LaBi3O4S2 in Pm, no. 6
functional: r²SCAN
net magnetic moment: 0.00 μB per atom

K2Na2BaSb2 in R3m, no. 160
functional: r2SCAN+rVV10
formation energy: -0.74 eV per atom

KCrSnSe4 in Pm, no. 6
functional: r2SCAN+rVV10
remark: or more
hole mass in the heaviest direction: 50 mₑ

CsBiCl2F2 in Cmcm
functional: r2SCAN+rVV10
net magnetic moment: 0.00 μB per atom

PbCl2-type BaBrCl
functional: HSE
calculated least direct gap: 5.62 eV

ordered Cs0.5Rb0.5Sn2 in F-43m, no. 216
functional: r2SCAN, for the best-conducting or the mean polarisation
remark: above a zero of ε1 at 4.08 eV that is too damped to count
energy of the lowest plasmon for the best-conducting or the mean polarisation: 10.78 eV

Ba3HBr5 in Amm2, no. 38
functional: r²SCAN
electronic permittivity: 3.61

LaYON in R3m, no. 160
functional: r²SCAN
resistivity at 300 K of a square wire 8 nm wide in r2SCAN: 47.4 μΩ cm